Simulation summary

crystal & theory & remark & result \\
\hline
a single Co adatom on Ru(0001) with Ge in a quarter of its top layer & transition-state theory on RPBE with PBEsol's prefactor & not checked against measurements; the added element's arrangement is assumed; the prefactor is assumed, and may be tenfold off & surface exchange rate per path for the adatom at 25 °C 61 s⁻¹; surface exchange rate per path for the adatom at 100 °C 8800 s⁻¹; surface exchange rate per path for the adatom at 250 °C 2.5e+06 s⁻¹; surface exchange rate per path for the adatom at 400 °C 5.9e+07 s⁻¹ \\
a single Cu adatom on Al(111) with Ga in a quarter of its top layer & transition-state theory on r²SCAN+rVV10 & not checked against measurements; the adatom is metastable, as it's lower once it enters or rearranges the surface; the added element's arrangement is assumed; the prefactor is assumed, and may be tenfold off & surface exchange rate per path for the adatom at 25 °C 1.4e+09 s⁻¹; surface exchange rate per path for the adatom at 100 °C 6.3e+09 s⁻¹; surface exchange rate per path for the adatom at 250 °C 3.6e+10 s⁻¹; surface exchange rate per path for the adatom at 400 °C 9.5e+10 s⁻¹ \\
a single Sn adatom on Pd(100) & transition-state theory on RPBE with PBEsol's prefactor & the same calculation in r2SCAN+rVV10 missed its lab check on barriers; the program warned about an electronic state; the slab's magnetism may be an artefact; the prefactor is assumed, and may be tenfold off & surface exchange rate per path for the adatom at 25 °C 2.7 s⁻¹; surface exchange rate per path for the adatom at 100 °C 730 s⁻¹; surface exchange rate per path for the adatom at 250 °C 420000 s⁻¹; surface exchange rate per path for the adatom at 400 °C 1.4e+07 s⁻¹ \\
isolated Pt adatom on Cu(110) under 3% biaxial compressive strain & transition-state theory on PBEsol with r²SCAN+rVV10's prefactor & not checked against measurements; the adatom is metastable, as it's lower once it enters or rearranges the surface; the prefactor is assumed, and may be tenfold off; only a scale, as the barrier is under 3 kT & surface exchange rate per path for the adatom at 400 °C 9.9e+10 s⁻¹ \\
a single Mn adatom on W(211) & transition-state theory on PBEsol & the same calculation in r2SCAN+rVV10 missed its lab check on barriers; the search for paths was incomplete; a saddle lies slightly off the traced path; the prefactor is assumed, and may be tenfold off & surface exchange rate per path for the adatom at 25 °C 1.5e-20 s⁻¹; surface exchange rate per path for the adatom at 100 °C 4.9e-14 s⁻¹; surface exchange rate per path for the adatom at 250 °C 1.3e-06 s⁻¹; surface exchange rate per path for the adatom at 400 °C 0.016 s⁻¹ \\
gold adatom on rhodium (110) & transition-state theory on RPBE with PBEsol's prefactor & the same calculation in r2SCAN+rVV10 missed its lab check on barriers; the prefactor is assumed, and may be tenfold off & surface exchange rate per path for the adatom at 25 °C 0.00016 s⁻¹; surface exchange rate per path for the adatom at 100 °C 0.26 s⁻¹; surface exchange rate per path for the adatom at 250 °C 1200 s⁻¹; surface exchange rate per path for the adatom at 400 °C 130000 s⁻¹ \\
platinum adatom on iridium (100) & transition-state theory on r²SCAN+rVV10 & this method missed its lab check on barriers; the prefactor is assumed, and may be tenfold off & surface exchange rate per path for the adatom at 25 °C 3.9e-06 s⁻¹; surface exchange rate per path for the adatom at 100 °C 0.014 s⁻¹; surface exchange rate per path for the adatom at 250 °C 160 s⁻¹; surface exchange rate per path for the adatom at 400 °C 29000 s⁻¹ \\
lone Mo adatom on the Mn-alloyed Ta(110) surface, with Mn in 25% of top-layer sites & transition-state theory on PBEsol & not checked against measurements; the clean slab's structure differs between functionals; the added element's arrangement is assumed; the prefactor is assumed, and may be tenfold off & surface exchange rate per path for the adatom at 25 °C 620000 s⁻¹; surface exchange rate per path for the adatom at 100 °C 1.4e+07 s⁻¹; surface exchange rate per path for the adatom at 250 °C 5.3e+08 s⁻¹; surface exchange rate per path for the adatom at 400 °C 3.8e+09 s⁻¹ \\